DFT (PBEsol) gives Ga₂Au₂Ba (#139) an elastic stiffness coefficient c33 of 87.59 GPa, an elastic stiffness coefficient c44 of 30.94 GPa, a Poisson's ratio (Hill) of 0.375, a longitudinal sound velocity v_l (polycrystalline) of 3.127 km s⁻¹, a v_t (polycrystal) of 1.397 km s⁻¹ and a Debye temperature from elastic constants of 166.4 K.

DFT (PBEsol) predicts that MnPbLi₂Cl₆ (#148) has an elastic stiffness coefficient c33 of 51.75 GPa, an elastic stiffness coefficient c44 of 14.12 GPa, a largest normal-mode wavenumber at the simulation cell's Brillouin-zone center of 286.1 cm^-1, a maximum local spin moment of 4.407 μB, a Poisson's ratio (Hill) of 0.298 and a longitudinal sound velocity v_l (polycrystalline) of 3.672 km s⁻¹.

HSE06 hybrid DFT predicts that Hf2NbSb (P4/mmm) has an elastic stiffness coefficient c33 of 262.8 GPa, an elastic stiffness coefficient c44 of 76.50 GPa and a Poisson's ratio (Hill) of 0.263.

r2SCAN meta-GGA predicts that C40 tantalum digermanide has an elastic stiffness coefficient c33 of 423.9 GPa, an elastic stiffness coefficient c44 of 111.6 GPa, a Poisson's ratio (Hill) of 0.211, a longitudinal sound velocity v_l (polycrystalline) of 5.337 km s⁻¹, a v_t (polycrystal) of 3.231 km s⁻¹ and a Debye temperature from elastic constants of 421.6 K.

r2SCAN meta-GGA predicts that AlRh₂W (#123) has an elastic stiffness coefficient c33 of 399.7 GPa, an elastic stiffness coefficient c44 of 178.6 GPa, a Poisson's ratio (Hill) of 0.255, a longitudinal sound velocity v_l (polycrystalline) of 6.135 km s⁻¹, a v_t (polycrystal) of 3.518 km s⁻¹ and a Debye temperature from elastic constants of 484.0 K.

DFT (PBEsol) predicts that Nb₄TaHfN₆ (#187) has an elastic stiffness coefficient c33 of 658.6 GPa, an elastic stiffness coefficient c44 of 191.1 GPa and a Poisson's ratio (Hill) of 0.246.

DFT (PBEsol) gives In₈Co (#189) an elastic stiffness coefficient c33 of 70.62 GPa, an elastic stiffness coefficient c44 of 26.16 GPa, a Poisson's ratio (Hill) of 0.383, a longitudinal sound velocity v_l (polycrystalline) of 3.039 km s⁻¹, a v_t (polycrystal) of 1.322 km s⁻¹ and a Debye temperature from elastic constants of 156.8 K.

HSE06 hybrid DFT predicts that MnLiNaI₄ (#82) has an elastic stiffness coefficient c33 of 8.60 GPa, an elastic stiffness coefficient c44 of 3.94 GPa, a maximum local spin moment of 4.641 μB, a Poisson's ratio (Hill) of 0.330, a longitudinal sound velocity v_l (polycrystalline) of 1.740 km s⁻¹ and a v_t (polycrystal) of 0.876 km s⁻¹.

DFT (PBEsol) gives IrNbSr (#129) an elastic stiffness coefficient c33 of 55.98 GPa, an elastic stiffness coefficient c44 of 26.21 GPa, a Poisson's ratio (Hill) of 0.296, a longitudinal sound velocity v_l (polycrystalline) of 3.595 km s⁻¹, a v_t (polycrystal) of 1.935 km s⁻¹ and a Debye temperature from elastic constants of 220.7 K.

r2SCAN meta-GGA gives Zr6MnPb2 (P-62m) an elastic stiffness coefficient c33 of 130.4 GPa, an elastic stiffness coefficient c44 of 60.97 GPa and a Poisson's ratio (Hill) of 0.401.

DFT (PBEsol) gives SnC₅Si₂ (#82) an elastic stiffness coefficient c33 of 398.7 GPa, an elastic stiffness coefficient c44 of 213.0 GPa, a largest normal-mode wavenumber at the simulation cell's Brillouin-zone center of 892.3 cm^-1, a Poisson's ratio (Hill) of 0.194, a Vickers hardness (empirical model) of 26.00 GPa and a longitudinal sound velocity v_l (polycrystalline) of 9.743 km s⁻¹.

r2SCAN meta-GGA predicts that ordered Mg₀.₅Zn₀.₅Pd (#123) has an elastic stiffness coefficient c33 of 151.1 GPa, an elastic stiffness coefficient c44 of 75.62 GPa, a Poisson's ratio (Hill) of 0.319, a longitudinal sound velocity v_l (polycrystalline) of 4.844 km s⁻¹, a v_t (polycrystal) of 2.498 km s⁻¹ and a Debye temperature from elastic constants of 340.4 K.

DFT (PBEsol) predicts that PtCoGe₄ (#166) has an elastic stiffness coefficient c33 of 186.9 GPa, an elastic stiffness coefficient c44 of 34.06 GPa, a Poisson's ratio (Hill) of 0.383, a longitudinal sound velocity v_l (polycrystalline) of 4.445 km s⁻¹, a v_t (polycrystal) of 1.934 km s⁻¹ and a Debye temperature from elastic constants of 257.0 K.

HSE06 hybrid DFT predicts that Hf2InAl (P4/mmm) has an elastic stiffness coefficient c33 of 181.9 GPa, an elastic stiffness coefficient c44 of 82.35 GPa, a Poisson's ratio (Hill) of 0.249, a longitudinal sound velocity v_l (polycrystalline) of 4.350 km s⁻¹, a v_t (polycrystal) of 2.514 km s⁻¹ and a Debye temperature from elastic constants of 305.6 K.

DFT (PBEsol) gives Ir₃Ti (#194) an elastic stiffness coefficient c33 of 609.4 GPa, an elastic stiffness coefficient c44 of 143.8 GPa, a Poisson's ratio (Hill) of 0.270, a longitudinal sound velocity v_l (polycrystalline) of 5.482 km s⁻¹, a v_t (polycrystal) of 3.077 km s⁻¹ and a Debye temperature from elastic constants of 421.8 K.

DFT (PBEsol) gives Au₈Pt₄La (#139) an elastic stiffness coefficient c33 of 202.4 GPa, an elastic stiffness coefficient c44 of 50.21 GPa and a Poisson's ratio (Hill) of 0.379.

DFT (PBEsol) gives Al₂Te₅ (#87) an elastic stiffness coefficient c33 of 68.43 GPa, an elastic stiffness coefficient c44 of 17.82 GPa, a Poisson's ratio (Hill) of 0.163, a longitudinal sound velocity v_l (polycrystalline) of 2.991 km s⁻¹, a v_t (polycrystal) of 1.899 km s⁻¹ and a Debye temperature from elastic constants of 199.0 K.

DFT (PBEsol) gives Pt₅Ag₄ (#139) an elastic stiffness coefficient c33 of 250.6 GPa, an elastic stiffness coefficient c44 of 78.66 GPa, a Poisson's ratio (Hill) of 0.370, a longitudinal sound velocity v_l (polycrystalline) of 4.057 km s⁻¹, a v_t (polycrystal) of 1.845 km s⁻¹ and a Debye temperature from elastic constants of 247.6 K.

DFT (PBEsol) gives GeSi₃C (#166) an elastic stiffness coefficient c33 of 256.7 GPa, an elastic stiffness coefficient c44 of 56.26 GPa, a Poisson's ratio (Hill) of 0.231, a longitudinal sound velocity v_l (polycrystalline) of 7.447 km s⁻¹, a v_t (polycrystal) of 4.404 km s⁻¹ and a Debye temperature from elastic constants of 564.8 K.

DFT (PBEsol) predicts that Ti₂FeLiO₆ (#146) (remark: not the ground state) has an elastic stiffness coefficient c33 of 247.5 GPa, an elastic stiffness coefficient c44 of 57.67 GPa, a maximum local spin moment of 3.813 μB, a Poisson's ratio (Hill) of 0.300, a longitudinal sound velocity v_l (polycrystalline) of 7.705 km s⁻¹ and a v_t (polycrystal) of 4.119 km s⁻¹.

DFT (PBEsol) gives Ta5MoN6 (P-6) an elastic stiffness coefficient c33 of 663.1 GPa, an elastic stiffness coefficient c44 of 179.1 GPa and a Poisson's ratio (Hill) of 0.282.

DFT (PBEsol) predicts that MoTiN (#129) has an elastic stiffness coefficient c33 of 474.7 GPa, an elastic stiffness coefficient c44 of 101.7 GPa, a Poisson's ratio (Hill) of 0.294, a longitudinal sound velocity v_l (polycrystalline) of 7.564 km s⁻¹, a v_t (polycrystal) of 4.089 km s⁻¹ and a Debye temperature from elastic constants of 600.0 K.

DFT (PBEsol) gives Sc3Zn2In (P4/mmm) an elastic stiffness coefficient c33 of 105.6 GPa, an elastic stiffness coefficient c44 of 71.93 GPa, a Poisson's ratio (Hill) of 0.264, a longitudinal sound velocity v_l (polycrystalline) of 5.073 km s⁻¹, a v_t (polycrystal) of 2.875 km s⁻¹ and a Debye temperature from elastic constants of 355.6 K.

r2SCAN meta-GGA gives Cr₂MoZrC₂ (#99) an elastic stiffness coefficient c33 of 493.4 GPa, an elastic stiffness coefficient c44 of 124.2 GPa, a Poisson's ratio (Hill) of 0.259, a longitudinal sound velocity v_l (polycrystalline) of 7.776 km s⁻¹, a v_t (polycrystal) of 4.433 km s⁻¹ and a Debye temperature from elastic constants of 644.4 K.